Simulation summary

* amorphous 4:1:1 indium-gallium-zinc oxide, Ga atom (bonded to 4 O; 3.13 Å from the defect) at an O vacancy (charge +2; the missing O was bonded to 2 In and 1 Ga; nearest metals In at 2.0 Å, Ga at 2.1 Å, In at 2.7 Å, Zn at 3.1 Å and Ga at 3.1 Å): r2SCAN meta-GGA (remark: not checked against measurements; a learned potential made the glass; without the cell's charged background, about 0.2 eV higher per unit of positive charge; with the core hole its sign may differ) initial-state Ga 1s binding-energy shift (relative to its element's mean in the defect-free film) 0.45 eV, initial-state Ga 1s binding-energy shift (relative to the same atom without the defect) 0.16 eV
* a-Ga-Zn-O (cation ratio Ga:Zn = 1:5), Ga atom (bonded to 4 O; 3.88 Å from the defect) at interstitial H (charge -1; as a hydroxyl; nearest metals Zn at 2.3 Å, Zn at 2.5 Å, Zn at 2.8 Å, Zn at 3.0 Å and Zn at 3.4 Å): r2SCAN meta-GGA (remark: such values missed their lab check; a learned potential made the glass; metals trap two of the electrons, and in HSE06 such forms are almost never as stable as charge +1; includes a lasting rearrangement of the glass) quadrupole coupling C_Q of ⁷¹Ga -6.3 MHz, field-gradient asymmetry η 0.86
* dissociation of adsorbed Al(C₂H₅)₃ into adsorbed Al(C₂H₅)₂ and C₂H₅ on the Al/Ir-terminated IrAl(110) surface bearing 9.8 F atoms per nm², surface cell area 1.02 nm²: rev-vdW-DF2 (remark: this method missed its lab check on clean surfaces' barriers; the layer has a lower arrangement that the search missed; the saddle has no imaginary mode on a rigid slab; the surface itself rearranges; the search may have missed a lower arrangement of the layer; may include a further rebuilding of the surface; any barrier to entering the layer is left out) energy of the transition state relative to the gas-phase reactant -2.33 eV
* clean α-Al₂O₃(0001) surface, band of the symmetric Si-C stretch of CH3 bonded to Si (mixed with the Al-O stretch of O bonded to three Al and Si; one mode per cell) at the reacting site after the step SiMe3(NMe2) → SiMe3* + NMe2*, cell area 1.4 nm²: r²SCAN+rVV10 (remark: such values missed their lab check in r2SCAN+rVV10; other bonds also changed, which the equation doesn't show; the product may have lower forms) harmonic wavenumber 659 cm-1
* Al(CH3CH(CH2)CH3)3 adsorbed on Al-terminated RuAl(100) precovered with 1.2 dmbd per nm², 1.61 nm² cell, dmbd: 2,3-dimethylbutadiene: RPBE//rev-vdW-DF2 (remark: the same calculation in rev-vdW-DF2 missed its lab check on clean surfaces) adsorption energy (negative if bound) 0.74 eV
* Si–O bond cleavage by H2O in the tin silicate cluster SiF₃-OSn(OH)₃ in aqueous solution, in neat water with 3 additional explicit waters, associative route: LC-ωPBE-D3(BJ)/SMD//B3LYP-D4 (remark: this method missed its lab check; includes the metal's uptake of water; the metal may hold too few waters; forms with a further bridge, which can be much lower, were left out) Gibbs energy of the reactant complex relative to the separated reactants (25 °C) -44.2 kJ/mol, Gibbs energy of the first transition state relative to the separated reactants (Si-O forms, 25 °C) -14.4 kJ/mol, Gibbs energy of the first intermediate relative to the separated reactants (adduct, 25 °C) -23.3 kJ/mol, Gibbs energy of the second intermediate relative to the separated reactants (adduct, 25 °C) -40.1 kJ/mol, Gibbs energy of the third transition state relative to the separated reactants (2 H transfers, 25 °C) -10.1 kJ/mol, Gibbs energy of the third intermediate relative to the separated reactants (adduct, 25 °C) -29.9 kJ/mol
* surface reaction Si₃H₈* → SiH₃SiH₂* + SiH₃* over Si-terminated tetragonal WSi₂(112) pre-covered by 14.5 Si atoms per square nanometre, surface cell area 1.24 nm²: harmonic transition-state theory on rev-vdW-DF2 (remark: this method missed its lab check on clean surfaces' barriers; the surface itself rearranges; the layer rearranges into a lower form than its reference; an adsorbed state may be short-lived; the search may have missed a lower arrangement of the layer) log10 of the forward rate constant in s⁻¹ (200 °C) 1.5, log10 of the forward rate constant in s⁻¹ (300 °C) 3.3, log10 of the forward rate constant in s⁻¹ (400 °C) 4.5
* w-AlN, (S_N + V_Al) complex, overall spin moment 1 μB when the defect charge is -1, 0 μB when it is -2: DD-r²SCAN (remark: such barriers missed their lab check, and real ones can be far lower) classical capture barrier from the configuration-coordinate curves (electron capture at charge -1) 2.20 eV, Marcus capture barrier (electron capture at charge -1) 2.21 eV, Marcus capture barrier (hole capture at charge -2) 1.43 eV
* interstitial oxygen in amorphous InGaZnO₄, where the defect of charge 0 is a peroxide species, first O coordinated to Ga at 1.88 Å and Zn at 2.07 Å, second to Zn at 2.00 and 2.22 Å, EF at the bottom of the conduction band, with respect to 1/2 O₂: HSE06 (relaxed in HSE06) (remark: a learned potential made the glass; not checked against measurements, and a related check on crystals missed; one site in one model; includes a lasting rearrangement of the glass) formation energy (charge -2) -1.24 eV
* hydroxylated (1̄11)-oriented monoclinic ZrO₂ surface with 4.5 × 10¹⁴ bridging OH/cm², band of the O-H stretch of weakly hydrogen-bonded OH bonded to two Zr (one mode per cell) at the reacting site after the step O-H* + HfCl4 → O-HfCl3* + HCl, cell area 1.3 nm²: DFT (PBEsol) (remark: not checked against measurements; the product may have lower forms; rough, from few k-points) infrared intensity (per cell, summed over both in-plane directions) 67 km/mol
* gas-phase formation of BBr₂OOH and HBr from BBr₃ and H₂O₂ by protonolysis: ωB97X-D3(BJ) B-Br distance (reacting bond in the first reactant) 1.89 Å, B-Br Mayer bond order (reacting bond in the first reactant) 1.38, Hirshfeld charge on the B in the first reactant 0.09 e, H-O distance (reacting bond in the second reactant) 0.97 Å, H-O Mayer bond order (reacting bond in the second reactant) 0.98
* RuO₂/o-Hf₀.₅Zr₀.₅O₂/RuO₂ stack in short circuit ((001)-oriented Pca2_1 film, O-terminated (100) electrodes), 8 cation planes thick, ordered alloy, rutile RuO2 strained to fit the film, abrupt single-domain model, polarization counted from cubic fluorite, with 1/2 O added and 1/2 H added for each outermost cation at its top interface, at the top electrode: r²SCAN+rVV10 (remark: this method missed its lab check; sensitive to spin; includes any change in the interface's bonding) change in the electron barrier on polarization switching (pointing away from the electrode minus toward it) -0.01 eV, effective screening length -0.001 Å